Formula & Symmetry & Case & Functional & Result \\
\hline
SrCa2Sb2 & P-3m1, #164 & - & r2SCAN+rVV10 & magnetic moment per atom 0.00 μ_B/atom \\
HfV2B2 & I4/mmm & - & r2SCAN meta-GGA & magnetic moment per atom 0.00 μ_B/atom \\
Ca3LaCr2Ti2O12 & P1 & (11-1) surface & r2SCAN meta-GGA & surface energy per unit area 1.32 J m-2 \\
Sc5Te4 & I4/m, #87 & (210) surface & r2SCAN meta-GGA & surface energy per unit area 0.45 J m-2 \\
Ba2PtH6 & Cmce, #64 & - & the RPA on a reaction (on r2SCAN's orbitals) & RPA H2 release energy 0.87 eV per molecule \\
double perovskite NiMnSc2O6 & - & - & HSE06 fit to orders, Monte Carlo & Curie point from an HSE06 fit to magnetic orderings 13 K \\
Ca3Ni7B2 & P6_3/mmc, #194 & - & r2SCAN meta-GGA & enthalpy of formation -0.31 eV atom⁻¹ \\
BiNi4O8 & R-3m, #166 & - & r2SCAN+DMFT at 600 K, paramagnetic & largest instantaneous local magnetic moment along one axis from DMFT 1.82 μ_B; largest long-lived local moment along one axis in paramagnetic DMFT 1.75 μ_B; Eg (DMFT, paramagnetic) 0.0 eV \\